Computed values

When MgTi3N4 (magnesium titanium nitride) (space group Pm-3m) is calculated with r²SCAN, the mean atomic volume is 9.5 Å³ per atom. We ran GGA-PBEsol on YNi2CuBe2 intermetallic (space group Cmmm) and found that its bulk modulus B_0 is 138 GPa. When KMoO2F (space group P3121) is calculated with LDA, the G is 79 GPa and the tensile modulus is 204 GPa. We ran HSE on In3Ga9O17 (space group P63/mmc) and found that its calculated band gap E_g is 2.47 eV. When Sn6As7P (space group C2) (temperature: 300) is calculated with Boltzmann equation in PET-MAD, on a structure that the potential relaxed and DFT didn't, the average κ_L at 300 K (MLIP, BTE) is 8.07 W m-1 K-1, the κ_ph at 300 K along the most thermally conductive direction, from the BTE using a machine learning potential (MLP) is 8.65 W m-1 K-1, the κ_L along the lowest-κ direction at 300 K (MLIP, BTE) is 7.44 W m-1 K-1, the highest-to-lowest directional ratio of lattice thermal conductivity κ_l at 300 K obtained by solving the BTE with a machine learning potential (MLP) is 1.16, the κ_L,avg (300 K, isotopically pure, BTE, MLIP) is 8.31 W m-1 K-1 and the mode-averaged relative phonon linewidth ⟨Γ/ω⟩ (MLFF + BTE, 300 K) is 0.50 %. When LiBe2GaSe4 (lithium beryllium gallium selenide) (space group I-42m) is calculated with a fit to the RPA's screening (on r2SCAN's bands), the inverse screening length is 1.22 Å⁻¹. When Tl3GeTe3 (space group R-3) is calculated with optB88-vdW, the E_f is -0.13 eV per atom. When 2H-vanadium(IV) telluride (space group P63/mmc) (temperature: 300) is calculated with r2SCAN+D4 (remark: without scattering by spins), the lattice thermal conductivity along the most conductive direction at 300 K (dispersion-corrected r2SCAN) is 20.0 W m-1 K-1, the average lattice thermal conductivity κ_L at 300 K without isotope scattering (Boltzmann transport equation, r2SCAN) is 14.57 W m-1 K-1, the κ_ph,a (300 K, r2SCAN BTE) is 19.98 W m-1 K-1, the BTE-calculated b-direction phonon thermal conductivity κ_ph at 300 K in r2SCAN is 19.98 W m-1 K-1 and the c-axis phonon thermal conductivity κ_ph at T = 300 K (Boltzmann transport equation, r²SCAN meta-GGA) is 1.63 W m-1 K-1. We ran HSE on Ag3PSe4 (space group I-42m) and found that its calculated band gap E_g is 1.28 eV. When Mg2Hg intermetallic (space group P6222) is calculated with r2SCAN, for the best-conducting or the mean polarisation, the lowest plasmon energy ħω_p (highest-conductivity or averaged polarization) is 9.77 eV. When Rb2SnSiTe4 (space group P21/c) is calculated with r2SCAN+rVV10, the magnetic moment is 0.00 μB/atom. When Mn4B6O13 (space group I-43m) (temperature: 300) is calculated with r2SCAN+U (remark: without scattering by spins), the phonon thermal conductivity κ_ph in the direction where it is highest, from the Boltzmann equation with r2SCAN+U at 300 K is 17.37 W m-1 K-1, the directionally averaged isotopically pure lattice thermal conductivity κ_lat at 300 K from the Boltzmann transport equation with r²SCAN+U is 17.48 W m-1 K-1, the lattice thermal conductivity along the a axis at 300 K from the Boltzmann transport equation with r2SCAN+U is 17.37 W m-1 K-1, the b-axis lattice thermal conductivity κ_l at T = 300 K from Boltzmann transport theory at the r²SCAN+U level is 17.37 W m-1 K-1 and the lattice thermal conductivity along the c axis at 300 K (BTE, r2SCAN+U) is 17.37 W m-1 K-1.